With HSE06, we obtain for intermetallic CaRuNiGa₂ (I-4m2, No. 119) a C33 of 127.2 GPa, a C44 of 35.77 GPa, a ν_VRH of 0.285, a longitudinal wave velocity of the polycrystalline aggregate of 4.745 km s⁻¹, a polycrystalline transverse sound velocity of 2.601 km s⁻¹ and a θD^el of 331.4 K.
Calculations on intermetallic Ti₄IrZn (P4/mmm, No. 123) with PBEsol yield a C33 of 172.7 GPa, a C44 of 117.2 GPa, a ν_VRH of 0.287, a longitudinal wave velocity of the polycrystalline aggregate of 5.589 km s⁻¹, a polycrystalline transverse sound velocity of 3.055 km s⁻¹ and a θD^el of 408.3 K.
With PBEsol, we obtain for the lutetium hafnium niobium oxide LuHfNbO₆ (P-31c, No. 163) a C33 of 177.9 GPa, a C44 of 88.65 GPa, a ν_VRH of 0.288, a longitudinal wave velocity of the polycrystalline aggregate of 5.871 km s⁻¹, a polycrystalline transverse sound velocity of 3.203 km s⁻¹ and a θD^el of 456.4 K.
With rVV10, we obtain for HfNbPtS6 (P3m1) a C33 of 44.09 GPa, a C44 of 14.22 GPa and a ν_VRH of 0.241.